Simulation summary

RPBE gives the (100) surface of ScNi4Zn (F-43m) (no spin) an electron work function of 4.40 eV.
hybrid DFT (HSE06) predicts that Cr3Li2O8Ti (#12) has a calculated band-gap energy of 1.64 eV.
DFT (r2SCAN) gives Ca16FeO32Si7 (#1) (remark: the magnetic order is undecided) a total magnetic moment per atom of 0.07 μB per atom.
the study of a defect in HSE06 (with r2SCAN's lattice and size correction) predicts that the Sc vacancy (VSc) in O5Sc2Ti (#36) has a HSE06 defect acceptor level above the VBM of 2.23 eV and a HSE06 energy separation between the deepest defect level and the nearest band edge of 2.23 eV.
r2SCANh predicts that Ga15N16Tl (#229) has a calculated band-gap energy of 1.44 eV.
r2SCAN+U gives the neutral vanadium vacancy (Vac_V) in MgO2V (#141) a ΔM_tot per vacancy of 3.24 μB.
DFT (r2SCAN) predicts that Ba2NiO6Os (#225) has a formation energy of -2.06 eV/atom.
r2SCAN+rVV10 predicts that BaGeSe4Zn (#40) has a ΔE for the lowest-energy site swap of two unlike atoms of 0.94 eV.
r2SCAN+rVV10 predicts that β-sodium gallate has an interband spacing to the next-higher band at the electron band edge of 3.76 eV, a smallest separation ΔE_min to the next band for near-edge hole states of 0.00 eV, an effective hole mass mh* along the direction of smallest mass of 1.53 m0, an effective hole mass mh* along the direction of largest mass of 6.62 m0, a magnitude of the exchange splitting of the valence band edge of 0.00 eV and a separation ΔE between the top valence band and the next lower band at the hole band edge of 0.05 eV.
r2SCAN+rVV10 predicts that Ag3CsDy2Te5 (#63) has a shear modulus of elasticity of 20 GPa and a Young's modulus of 51 GPa.
DFT (r2SCAN) predicts that interstitial F (F_i) in fluorite-type cobalt disilicide (remark: with the framework broken) has a binding energy of an extra fluorine atom to the host lattice of -0.37 eV.
hybrid DFT (HSE06) predicts that AgMo2O8Tm (#126) (remark: 4f levels left out) has a calculated band-gap energy of 4.28 eV.
DFT (PBEsol) gives Cu2Nb3 (#139) a bulk modulus B0 of 178 GPa.
DFT (r2SCAN) gives InMg2 (#189) a formation energy of -0.13 eV/atom.
DFT (PBEsol) gives As8MgO32Sr3Zr4 (#8) a total magnetic moment per atom of 0.00 μB per atom.
DFT (r2SCAN) predicts that the (221) surface of MgWRu2 (Fm-3m) has an electron work function of 4.10 eV.
hybrid DFT (HSE06) predicts that C2TeTh2 (#15) has a formation energy of -0.89 eV/atom.
r2SCAN+rVV10 gives Ca4Ti3O10 (Pbca) a position of the hole polaron level relative to the valence band edge of 1.58 eV and an energy gain upon hole self-trapping of 0.56 eV.
DFT (r2SCAN) gives YSe2 (C2/m) a formation energy of -1.81 eV/atom.
DFT (r2SCAN) gives Pd6SnSbTe (I4mm) a formation energy of -0.43 eV/atom.
r2SCAN+rVV10 predicts that antiperovskite InNSc3 has a shear modulus of elasticity of 91.5 GPa and a Young's modulus of 217 GPa.
r2SCAN+rVV10 predicts that Ag8Cu8Zn8Sn7ReSe32 (I-4) (remark: the magnetic order is undecided) has a maximum magnetic moment on an individual atom of 0.54 μB, a saturation magnetization of 0.01 T and an energy of the lowest non-ferromagnetic order relative to the ferromagnetic state of 0.0 meV per magnetic atom.
DFT (r2SCAN) predicts that AsBa2Pd8 (#38) has a bulk modulus B0 of 102 GPa.
DFT (r2SCAN) gives Al3Fe4Si (#123) a shear modulus of elasticity of 108 GPa and a Young's modulus of 266 GPa.
hybrid DFT (HSE06) gives SrBi4Ti4O15 (Cmc21) a calculated minimum vertical gap between the valence and conduction bands of 4.16 eV.
DFT (r2SCAN) predicts that B2Ir5Sc2Si (#127) has an elongation of the Wulff shape of 1, a degree of flatness of the equilibrium particle shape of 1.14, an area-averaged γ of the equilibrium crystal shape (ECS) of 2.08 J/m^2, a formation energy of a 5 nm nanoparticle of -0.711 eV/atom, a Wulff shape sphericity Ψ of 0.95 and a proportion of the equilibrium crystal habit covered by {001} faces of 0.0 %.
DD-r2SCANH with spin-orbit coupling predicts that Ba2C3Cs2O9 (#199) has a bandgap difference (lowest direct − fundamental, DD-r2SCANH) of 0.03 eV.
DFT (r2SCAN) predicts that NbPt3 (#11) has a formation energy of -0.72 eV/atom.
DFT (r2SCAN) gives Ag24O32RhSb7 (#1) a formation energy of -0.72 eV/atom.
HSE06 with spin-orbit coupling where it matters, averaged at 300 K, over all directions predicts that SnB4O7 (Pmn21) has a ⟨mh*⟩ (HSE06) of 1.72 m0.
DFT (r2SCAN) gives HgAs2O6 (P-31m) a bulk modulus B0 of 146 GPa.
DFT (r2SCAN) gives Na12Ba (I4/mmm) a cell volume per atom of 40.4 Å^3/atom.